Computed values

| compound | symmetry | case | theory | remark | result |
|---|---|---|---|---|---|
| β-Si3N4 | P63/m | O on N's site, 2c (on the threefold axis) N site, charge +1, no free-carrier scattering, 1e20 defects/cm³ | PBEsol (partly with r2SCAN force constants) + T-matrix and Boltzmann transport | the same calculation in r2SCAN missed its lab check on dopants that give free carriers; this method makes the pure crystal's conductivity far too high | avg. phonon-defect scattering rate (ΔM only, f = 2 THz) 0.00078 ns⁻¹; avg. phonon-defect scattering rate (ΔM only, f = 3 THz) 0.0048 ns⁻¹; avg. phonon-defect scattering rate (ΔM only, f = 4 THz) 0.010 ns⁻¹; avg. phonon-defect scattering rate (ΔM only, f = 6 THz) 0.081 ns⁻¹; avg. phonon-defect scattering rate (ΔM only, f = 8 THz) 0.46 ns⁻¹; avg. phonon-defect scattering rate (ΔM only, f = 12 THz) 3.9 ns⁻¹ |
| GaInZnO4 | R3m, No. 160 | Ti atom occupying an In lattice site, ordered cell, defect charge +1, defect density 1e20 cm⁻³, scattering by free carriers not included | PBEsol (partly with r2SCAN force constants) + T-matrix and Boltzmann transport | the same calculation in r2SCAN missed its lab check on dopants that give free carriers; the change in the bonds probably reaches beyond the atoms calculated; the real, disordered material conducts heat much less well | avg. phonon-defect scattering rate (ΔM only, f = 0.5 THz) 0.0055 ns⁻¹; avg. phonon-defect scattering rate (ΔM only, f = 1 THz) 0.083 ns⁻¹; avg. phonon-defect scattering rate (ΔM only, f = 1.5 THz) 0.45 ns⁻¹; avg. phonon-defect scattering rate (ΔM only, f = 2 THz) 0.98 ns⁻¹; avg. phonon-defect scattering rate (ΔM only, f = 3 THz) 10 ns⁻¹; avg. phonon-defect scattering rate (ΔM only, f = 4 THz) 20 ns⁻¹ |
| periclase (MgO) | - | As atom occupying an O lattice site, defects of charge -1 at 1 × 10²⁰ cm⁻³, no scattering by free electrons or holes | r2SCAN + T-matrix and Boltzmann transport | this method missed its lab check on dopants that give free carriers | avg. phonon-defect scattering rate (ΔM only, f = 2 THz) 0.62 ns⁻¹; avg. phonon-defect scattering rate (ΔM only, f = 3 THz) 4.3 ns⁻¹; avg. phonon-defect scattering rate (ΔM only, f = 4 THz) 24 ns⁻¹; avg. phonon-defect scattering rate (ΔM only, f = 6 THz) 180 ns⁻¹; avg. phonon-defect scattering rate (ΔM only, f = 8 THz) 33 ns⁻¹; avg. phonon-defect scattering rate (ΔM only, f = 12 THz) 18 ns⁻¹ |
| 3C-SiC | F-43m, No. 216 | Na atom occupying a C lattice site, defect charge +3, Na in a relaxed off-site position, scattering by free carriers excluded, 1e20 defects per cm³ | HSE06 (partly with r2SCAN force constants) + T-matrix and Boltzmann transport | the same calculation in r2SCAN missed its lab check on dopants that give free carriers; from a small supercell, whose images affect the defect strongly; rough, as an atom is too loosely held to be harmonic | avg. phonon-defect scattering rate (ΔM only, f = 2 THz) 0.010 ns⁻¹; avg. phonon-defect scattering rate (ΔM only, f = 3 THz) 0.055 ns⁻¹; avg. phonon-defect scattering rate (ΔM only, f = 4 THz) 0.19 ns⁻¹; avg. phonon-defect scattering rate (ΔM only, f = 6 THz) 1.3 ns⁻¹; avg. phonon-defect scattering rate (ΔM only, f = 8 THz) 6.9 ns⁻¹; avg. phonon-defect scattering rate (ΔM only, f = 12 THz) 6.3 ns⁻¹ |
| c-In2O3 | - | W atom occupying an In lattice site, C2 site of the In sublattice, net charge +3, 1x10^20 defects per cm^3, ignoring scattering by free electrons and holes | PBEsol (partly with r2SCAN force constants) + T-matrix and Boltzmann transport | the same calculation in r2SCAN missed its lab check on dopants that give free carriers | avg. phonon-defect scattering rate (ΔM only, f = 0.5 THz) 0.0063 ns⁻¹; avg. phonon-defect scattering rate (ΔM only, f = 1 THz) 0.11 ns⁻¹; avg. phonon-defect scattering rate (ΔM only, f = 1.5 THz) 0.71 ns⁻¹; avg. phonon-defect scattering rate (ΔM only, f = 2 THz) 3.4 ns⁻¹; avg. phonon-defect scattering rate (ΔM only, f = 3 THz) 22 ns⁻¹; avg. phonon-defect scattering rate (ΔM only, f = 4 THz) 23 ns⁻¹ |
| rutile GeO2 | - | F atom occupying an O lattice site, defects of charge +1 at 1 × 10²⁰ cm⁻³, no scattering by free electrons or holes | r2SCAN + T-matrix and Boltzmann transport | this method missed its lab check on dopants that give free carriers | avg. phonon-defect scattering rate (ΔM only, f = 1.5 THz) 0.00026 ns⁻¹; avg. phonon-defect scattering rate (ΔM only, f = 2 THz) 0.00079 ns⁻¹; avg. phonon-defect scattering rate (ΔM only, f = 3 THz) 0.0038 ns⁻¹; avg. phonon-defect scattering rate (ΔM only, f = 4 THz) 0.011 ns⁻¹; avg. phonon-defect scattering rate (ΔM only, f = 6 THz) 0.11 ns⁻¹; avg. phonon-defect scattering rate (ΔM only, f = 8 THz) 0.83 ns⁻¹ |
| alpha-Al2O3 | R-3c | Co on Al's site, neutral, 1e20 defects/cm³ | PBEsol (partly with r2SCAN force constants) + T-matrix and Boltzmann transport | the same calculation in r2SCAN missed its lab check | avg. phonon-defect scattering rate (ΔM only, f = 2 THz) 0.13 ns⁻¹; avg. phonon-defect scattering rate (ΔM only, f = 3 THz) 0.81 ns⁻¹; avg. phonon-defect scattering rate (ΔM only, f = 4 THz) 3.7 ns⁻¹; avg. phonon-defect scattering rate (ΔM only, f = 6 THz) 65 ns⁻¹; avg. phonon-defect scattering rate (ΔM only, f = 8 THz) 71 ns⁻¹; avg. phonon-defect scattering rate (ΔM only, f = 12 THz) 32 ns⁻¹ |
| ZB InP | - | Ta atom occupying an In lattice site, defects of charge +2 at 1 × 10²⁰ cm⁻³, no scattering by free electrons or holes | HSE06 (partly with r2SCAN force constants) + T-matrix and Boltzmann transport | the same calculation in r2SCAN missed its lab check on dopants that give free carriers; from a small supercell, whose images affect the defect strongly | avg. phonon-defect scattering rate (ΔM only, f = 0.5 THz) 0.016 ns⁻¹; avg. phonon-defect scattering rate (ΔM only, f = 1 THz) 0.45 ns⁻¹; avg. phonon-defect scattering rate (ΔM only, f = 1.5 THz) 8.9 ns⁻¹; avg. phonon-defect scattering rate (ΔM only, f = 2 THz) 24 ns⁻¹; avg. phonon-defect scattering rate (ΔM only, f = 3 THz) 12 ns⁻¹ |
| wurtzite InN | P63mc, No. 186 | Al atom occupying an In lattice site, 1 × 10²⁰ neutral defects per cubic centimeter | r2SCAN + T-matrix and Boltzmann transport | this method missed its lab check | avg. phonon-defect scattering rate (ΔM only, f = 0.5 THz) 0.011 ns⁻¹; avg. phonon-defect scattering rate (ΔM only, f = 1 THz) 0.17 ns⁻¹; avg. phonon-defect scattering rate (ΔM only, f = 1.5 THz) 0.81 ns⁻¹; avg. phonon-defect scattering rate (ΔM only, f = 2 THz) 2.4 ns⁻¹; avg. phonon-defect scattering rate (ΔM only, f = 3 THz) 19 ns⁻¹; avg. phonon-defect scattering rate (ΔM only, f = 4 THz) 48 ns⁻¹ |
| zinc-blende InAs | F-43m | Fe on In's site, neutral, 5 unpaired electrons, 1e20 defects/cm³ | r2SCAN + T-matrix and Boltzmann transport | this method missed its lab check; leaves out scattering by the defect's spin or reorientation; the host's gap nearly or wholly closes in this functional | avg. phonon-defect scattering rate (ΔM only, f = 0.5 THz) 0.016 ns⁻¹; avg. phonon-defect scattering rate (ΔM only, f = 1 THz) 0.39 ns⁻¹; avg. phonon-defect scattering rate (ΔM only, f = 1.5 THz) 5.1 ns⁻¹; avg. phonon-defect scattering rate (ΔM only, f = 2 THz) 20 ns⁻¹ |
| cubic BN | - | C atom occupying a B lattice site, defects of charge +1 at 1 × 10²⁰ cm⁻³, no scattering by free electrons or holes | r2SCAN + T-matrix and Boltzmann transport | this method missed its lab check on dopants that give free carriers | avg. phonon-defect scattering rate (ΔM only, f = 3 THz) 0.00020 ns⁻¹; avg. phonon-defect scattering rate (ΔM only, f = 4 THz) 0.00067 ns⁻¹; avg. phonon-defect scattering rate (ΔM only, f = 6 THz) 0.0036 ns⁻¹; avg. phonon-defect scattering rate (ΔM only, f = 8 THz) 0.013 ns⁻¹; avg. phonon-defect scattering rate (ΔM only, f = 12 THz) 0.090 ns⁻¹; avg. phonon-defect scattering rate (ΔM only, f = 16 THz) 0.48 ns⁻¹ |
| beta-Ga2O3 | - | W atom occupying a Ga lattice site, octahedral Ga position, defect charge +3, N_defect = 1 x 10^20 cm^-3, carrier scattering of phonons omitted | PBEsol (partly with r2SCAN force constants) + T-matrix and Boltzmann transport | the same calculation in r2SCAN missed its lab check on dopants that give free carriers; the change in the bonds probably reaches beyond the atoms calculated | avg. phonon-defect scattering rate (ΔM only, f = 1.5 THz) 2.1 ns⁻¹; avg. phonon-defect scattering rate (ΔM only, f = 2 THz) 13 ns⁻¹; avg. phonon-defect scattering rate (ΔM only, f = 3 THz) 75 ns⁻¹; avg. phonon-defect scattering rate (ΔM only, f = 4 THz) 48 ns⁻¹; avg. phonon-defect scattering rate (ΔM only, f = 6 THz) 22 ns⁻¹ |
| zinc-blende GeSi | F-43m, No. 216 | vanadium atom occupying a Ge lattice site, modeled as ordered, net defect charge -1 e, 2S = 2, defects at 1 × 10²⁶ m⁻³, scattering by free carriers omitted | PBEsol (partly with r2SCAN force constants) + T-matrix and Boltzmann transport | the same calculation in r2SCAN missed its lab check on dopants that give free carriers; leaves out scattering by the defect's spin or reorientation; from a small supercell, whose images affect the defect strongly; the real, disordered material conducts heat much less well | avg. phonon-defect scattering rate (ΔM only, f = 0.5 THz) 0.0011 ns⁻¹; avg. phonon-defect scattering rate (ΔM only, f = 1 THz) 0.018 ns⁻¹; avg. phonon-defect scattering rate (ΔM only, f = 1.5 THz) 0.11 ns⁻¹; avg. phonon-defect scattering rate (ΔM only, f = 2 THz) 0.52 ns⁻¹; avg. phonon-defect scattering rate (ΔM only, f = 3 THz) 7.6 ns⁻¹; avg. phonon-defect scattering rate (ΔM only, f = 4 THz) 13 ns⁻¹ |
| diamond (C) | - | Al at a substitutional site, defect density 1e20 cm-3, +1 charge state, 2 unpaired spins, electron-phonon scattering not included | PBEsol (partly with r2SCAN force constants) + T-matrix and Boltzmann transport | the same calculation in r2SCAN missed its lab check on dopants that give free carriers; leaves out scattering by the defect's spin or reorientation; rough, as its spin state depends on the k-points | avg. phonon-defect scattering rate (ΔM only, f = 4 THz) 0.075 ns⁻¹; avg. phonon-defect scattering rate (ΔM only, f = 6 THz) 0.44 ns⁻¹; avg. phonon-defect scattering rate (ΔM only, f = 8 THz) 1.8 ns⁻¹; avg. phonon-defect scattering rate (ΔM only, f = 12 THz) 21 ns⁻¹; avg. phonon-defect scattering rate (ΔM only, f = 16 THz) 90 ns⁻¹; avg. phonon-defect scattering rate (ΔM only, f = 24 THz) 53 ns⁻¹ |
| zinc-blende AlAs | F-43m | Li on Al's site, charge -2, no free-carrier scattering, 1e20 defects/cm³ | HSE06 (partly with r2SCAN force constants) + T-matrix and Boltzmann transport | the same calculation in r2SCAN missed its lab check on dopants that give free carriers; the change in the bonds probably reaches beyond the atoms calculated | avg. phonon-defect scattering rate (ΔM only, f = 0.5 THz) 0.0011 ns⁻¹; avg. phonon-defect scattering rate (ΔM only, f = 1 THz) 0.019 ns⁻¹; avg. phonon-defect scattering rate (ΔM only, f = 1.5 THz) 0.11 ns⁻¹; avg. phonon-defect scattering rate (ΔM only, f = 2 THz) 0.45 ns⁻¹; avg. phonon-defect scattering rate (ΔM only, f = 3 THz) 4.6 ns⁻¹; avg. phonon-defect scattering rate (ΔM only, f = 4 THz) 7.2 ns⁻¹ |
| zinc-blende GaAs | - | H atom occupying an As lattice site, defect charge +2, H in a relaxed off-site position, scattering by free carriers excluded, 1e20 defects per cm³ | r2SCAN + T-matrix and Boltzmann transport | this method missed its lab check on dopants that give free carriers; rough, as an atom is too loosely held to be harmonic | avg. phonon-defect scattering rate (ΔM only, f = 0.5 THz) 0.012 ns⁻¹; avg. phonon-defect scattering rate (ΔM only, f = 1 THz) 0.19 ns⁻¹; avg. phonon-defect scattering rate (ΔM only, f = 1.5 THz) 1.1 ns⁻¹; avg. phonon-defect scattering rate (ΔM only, f = 2 THz) 5.3 ns⁻¹; avg. phonon-defect scattering rate (ΔM only, f = 3 THz) 28 ns⁻¹; avg. phonon-defect scattering rate (ΔM only, f = 4 THz) 11 ns⁻¹ |
| hexagonal GaN | - | Fe atom occupying a Ga lattice site, defect density 1e20 cm-3, +1 charge state, 4 unpaired spins, electron-phonon scattering not included | HSE06 (partly with r2SCAN force constants) + T-matrix and Boltzmann transport | the same calculation in r2SCAN missed its lab check on dopants that give free carriers; leaves out scattering by the defect's spin or reorientation; from a small supercell, whose images affect the defect strongly | avg. phonon-defect scattering rate (ΔM only, f = 1 THz) 0.0017 ns⁻¹; avg. phonon-defect scattering rate (ΔM only, f = 1.5 THz) 0.0088 ns⁻¹; avg. phonon-defect scattering rate (ΔM only, f = 2 THz) 0.029 ns⁻¹; avg. phonon-defect scattering rate (ΔM only, f = 3 THz) 0.17 ns⁻¹; avg. phonon-defect scattering rate (ΔM only, f = 4 THz) 0.78 ns⁻¹; avg. phonon-defect scattering rate (ΔM only, f = 6 THz) 6.1 ns⁻¹ |
| monoclinic HfO2 | P21/c | Al on Hf's site, charge +1, no free-carrier scattering, 1e20 defects/cm³ | HSE06 (partly with r2SCAN force constants) + T-matrix and Boltzmann transport | the same calculation in r2SCAN missed its lab check on dopants that give free carriers; the host's anharmonic force constants fit less well than usual; rough, as a distortion around the defect is nearly unstable | avg. phonon-defect scattering rate (ΔM only, f = 1.5 THz) 0.71 ns⁻¹; avg. phonon-defect scattering rate (ΔM only, f = 2 THz) 2.2 ns⁻¹; avg. phonon-defect scattering rate (ΔM only, f = 3 THz) 13 ns⁻¹; avg. phonon-defect scattering rate (ΔM only, f = 4 THz) 37 ns⁻¹; avg. phonon-defect scattering rate (ΔM only, f = 6 THz) 51 ns⁻¹; avg. phonon-defect scattering rate (ΔM only, f = 8 THz) 20 ns⁻¹ |
| wurtzite ZnO | P63mc | Er on Zn's site, charge +1, no free-carrier scattering, 1e20 defects/cm³ | PBEsol (partly with r2SCAN force constants) + T-matrix and Boltzmann transport | the same calculation in r2SCAN missed its lab check on dopants that give free carriers | avg. phonon-defect scattering rate (ΔM only, f = 1.5 THz) 5.5 ns⁻¹; avg. phonon-defect scattering rate (ΔM only, f = 2 THz) 46 ns⁻¹; avg. phonon-defect scattering rate (ΔM only, f = 3 THz) 27 ns⁻¹; avg. phonon-defect scattering rate (ΔM only, f = 4 THz) 21 ns⁻¹ |
| wurtzite AlN | P63mc, No. 186 | Mn atom occupying an Al lattice site, defect density 1e20 cm-3, +2 charge state, 2 unpaired spins, electron-phonon scattering not included | r2SCAN + T-matrix and Boltzmann transport | this method missed its lab check on dopants that give free carriers; leaves out scattering by the defect's spin or reorientation | avg. phonon-defect scattering rate (ΔM only, f = 2 THz) 0.13 ns⁻¹; avg. phonon-defect scattering rate (ΔM only, f = 3 THz) 0.81 ns⁻¹; avg. phonon-defect scattering rate (ΔM only, f = 4 THz) 3.4 ns⁻¹; avg. phonon-defect scattering rate (ΔM only, f = 6 THz) 49 ns⁻¹; avg. phonon-defect scattering rate (ΔM only, f = 8 THz) 52 ns⁻¹; avg. phonon-defect scattering rate (ΔM only, f = 12 THz) 40 ns⁻¹ |